Simulation summary

| Crystal | Case | Theory | Remark | Mo 3d5/2 XPS peak position on a Fermi-referenced binding-energy scale calibrated with one measured line [eV] | XPS chemical shift of Mo 3d5/2 from the substrate component [eV] |
|---|---|---|---|---|---|
| uncovered (110) face of molybdenum | surface Mo atom (bonded to 10 Mo, and to C of the adsorbate; 0.2 Å above the adsorbate-free surface's top heavy atom) beside reacted thiophene (rearranged), coverage 0.89 per nm² | PBEsol ΔSCF on r²SCAN+rVV10 geometries | its lab check passed, but had no case like this; other products may be lower | 227.84 | -0.06 |